glassy (GeO₂)₀.₉₁₃(Al₂O₃)₀.₀₈₇ | r2SCAN+rVV10 (remark: a learned potential made the glass; this method failed its lab check; its conductivities tend to be low) | Allen-Feldman thermal conductivity (100 K) 0.380 W/(m K) | Allen-Feldman thermal conductivity (150 K) 0.485 W/(m K) | Allen-Feldman thermal conductivity (200 K) 0.549 W/(m K) | Allen-Feldman thermal conductivity (250 K) 0.592 W/(m K) | Allen-Feldman thermal conductivity (400 K) 0.664 W/(m K) | Allen-Feldman thermal conductivity (500 K) 0.689 W/(m K)
amorphous Zn34In30Zr25Ga11 oxide | r2SCAN+rVV10 (remark: a learned potential made the glass; this method failed its lab check; its conductivities tend to be low) | Allen-Feldman thermal conductivity (100 K) 0.467 W/(m K) | Allen-Feldman thermal conductivity (150 K) 0.623 W/(m K) | Allen-Feldman thermal conductivity (200 K) 0.730 W/(m K) | Allen-Feldman thermal conductivity (250 K) 0.803 W/(m K) | Allen-Feldman thermal conductivity (400 K) 0.913 W/(m K) | Allen-Feldman thermal conductivity (500 K) 0.946 W/(m K)
amorphous Si31Se64Te5 | r2SCAN+rVV10 (remark: a learned potential made the glass; this method failed its lab check; its conductivities tend to be low) | Allen-Feldman thermal conductivity (600 K) 0.156 W/(m K)
amorphous Ti59Al18Zr18Si5 oxide | r2SCAN+rVV10 (remark: a learned potential made the glass; this method failed its lab check; its conductivities tend to be low) | Allen-Feldman thermal conductivity (600 K) 1.36 W/(m K)
glassy (SiO₂)₀.₅₉₄(La₂O₃)₀.₁₄₃(BaO)₀.₂₆₃ | r2SCAN+rVV10 (remark: a learned potential made the glass; this method failed its lab check; its conductivities tend to be low) | Allen-Feldman thermal conductivity (600 K) 0.598 W/(m K)
glassy (Al₂O₃)₀.₆₅₃(SrO)₀.₃₄₇ | r2SCAN+rVV10 (remark: a learned potential made the glass; this method failed its lab check; its conductivities tend to be low) | Allen-Feldman thermal conductivity (600 K) 1.23 W/(m K)
glassy (SnO₂)₀.₅₃₂(In₂O₃)₀.₁₅₆(ZrO₂)₀.₃₁₂ | r2SCAN+rVV10 (remark: a learned potential made the glass; this method failed its lab check; its conductivities tend to be low) | Allen-Feldman thermal conductivity (600 K) 0.991 W/(m K)
amorphous Si94La6 oxide | r2SCAN+rVV10 (remark: a learned potential made the glass; the cells have voids; this method failed its lab check; its conductivities tend to be low) | Allen-Feldman thermal conductivity (600 K) 1.03 W/(m K)
glassy (HfO₂)₀.₆₃(Al₂O₃)₀.₁₉₉(Ta₂O₅)₀.₁₇₁ | r2SCAN+rVV10 (remark: a learned potential made the glass; this method failed its lab check; its conductivities tend to be low) | Allen-Feldman thermal conductivity (100 K) 0.368 W/(m K) | Allen-Feldman thermal conductivity (150 K) 0.519 W/(m K) | Allen-Feldman thermal conductivity (200 K) 0.638 W/(m K) | Allen-Feldman thermal conductivity (250 K) 0.729 W/(m K) | Allen-Feldman thermal conductivity (400 K) 0.884 W/(m K) | Allen-Feldman thermal conductivity (500 K) 0.935 W/(m K)
glassy (SiO₂)₀.₆₃(MgO)₀.₃₇ | r2SCAN+rVV10 (remark: a learned potential made the glass; this method failed its lab check; its conductivities tend to be low) | Allen-Feldman thermal conductivity (100 K) 0.471 W/(m K) | Allen-Feldman thermal conductivity (150 K) 0.675 W/(m K) | Allen-Feldman thermal conductivity (200 K) 0.817 W/(m K) | Allen-Feldman thermal conductivity (250 K) 0.915 W/(m K) | Allen-Feldman thermal conductivity (400 K) 1.08 W/(m K) | Allen-Feldman thermal conductivity (500 K) 1.14 W/(m K)
glassy (ZnO)₀.₈₀₂(Ga₂O₃)₀.₁₅(In₂O₃)₀.₀₄₈ | r2SCAN+rVV10 (remark: a learned potential made the glass; this method failed its lab check; its conductivities tend to be low) | Allen-Feldman thermal conductivity (600 K) 0.853 W/(m K)
amorphous Ga50In31W19 oxide | r2SCAN+rVV10 (remark: a learned potential made the glass; this method failed its lab check; its conductivities tend to be low) | Allen-Feldman thermal conductivity (600 K) 0.781 W/(m K)
glassy Ge₂₈Te₂₃Se₄₉ | r2SCAN+rVV10 (remark: a learned potential made the glass; this method failed its lab check; its conductivities tend to be low) | Allen-Feldman thermal conductivity (100 K) 0.122 W/(m K) | Allen-Feldman thermal conductivity (150 K) 0.129 W/(m K) | Allen-Feldman thermal conductivity (200 K) 0.132 W/(m K) | Allen-Feldman thermal conductivity (250 K) 0.134 W/(m K) | Allen-Feldman thermal conductivity (400 K) 0.136 W/(m K) | Allen-Feldman thermal conductivity (500 K) 0.136 W/(m K)
glassy Ge₂₈As₂₈Te₂₃Se₂₁ | r2SCAN+rVV10 (remark: a learned potential made the glass; this method failed its lab check; its conductivities tend to be low) | Allen-Feldman thermal conductivity (100 K) 0.137 W/(m K) | Allen-Feldman thermal conductivity (150 K) 0.145 W/(m K) | Allen-Feldman thermal conductivity (200 K) 0.148 W/(m K) | Allen-Feldman thermal conductivity (250 K) 0.149 W/(m K) | Allen-Feldman thermal conductivity (400 K) 0.151 W/(m K) | Allen-Feldman thermal conductivity (500 K) 0.152 W/(m K)
amorphous Hf71Ti14Al9Zr6 oxide | r2SCAN+rVV10 (remark: a learned potential made the glass; this method failed its lab check; its conductivities tend to be low) | Allen-Feldman thermal conductivity (100 K) 0.393 W/(m K) | Allen-Feldman thermal conductivity (150 K) 0.561 W/(m K) | Allen-Feldman thermal conductivity (200 K) 0.692 W/(m K) | Allen-Feldman thermal conductivity (250 K) 0.790 W/(m K) | Allen-Feldman thermal conductivity (400 K) 0.952 W/(m K) | Allen-Feldman thermal conductivity (500 K) 1.00 W/(m K)
glassy Ge₂₃As₇Se₃₉S₃₁ | r2SCAN+rVV10 (remark: a learned potential made the glass; this method failed its lab check; its conductivities tend to be low) | Allen-Feldman thermal conductivity (100 K) 0.127 W/(m K) | Allen-Feldman thermal conductivity (150 K) 0.137 W/(m K) | Allen-Feldman thermal conductivity (200 K) 0.142 W/(m K) | Allen-Feldman thermal conductivity (250 K) 0.145 W/(m K) | Allen-Feldman thermal conductivity (400 K) 0.148 W/(m K) | Allen-Feldman thermal conductivity (500 K) 0.149 W/(m K)